First-principles data

With DFT (r2SCAN), we obtain for MgHf (P4/nmm) (no spin) an atomic volume of 22.5 A^3/atom.
Calculations on Ti$_{2}$Mn$_{2}$FeAl (#63) with DFT (r2SCAN) yield a formation energy per atom of -0.23 eV atom⁻¹.
With DFT (r2SCAN), we obtain for strontium hexafluorotitanate (#87) a magnetic moment per atom of 0.00 μB/atom.
Calculations on BiSnGeO$_{5}$ (#1) with r2SCAN+rVV10 yield a density ρ of 7.94 g/cm3, a formation energy ΔE$_{cp}$ relative to the most competing phases of 78 meV per atom and a cohesive energy E$_{c}$ of 4.70 eV atom⁻¹.
In the lab, V3O5 (P2/c) shows a density of 4.76 g/cm³ (Magnéli phase). Calculations on low-temperature trivanadium pentoxide with r2SCAN+U yield a density ρ of 4.69 g/cm3 and a formation energy ΔE$_{cp}$ relative to the most competing phases of -13 meV per atom.
Calculations on W$_{3}$Al$_{8}$(31$\bar{2}$) (#12) with DFT (r2SCAN) yield a surface energy σ of 1.85 J m-2.
With r2SCAN+rVV10, we obtain for Bi$_{2}$FeTe$_{5}$ (#164) a magnetic moment per atom of 0.00 μB/atom.
Calculations on Th$_{2}$O$_{2}$S (#164) with DFT (r2SCAN) yield a rigidity modulus of 73 GPa and a tensile modulus of 184 GPa.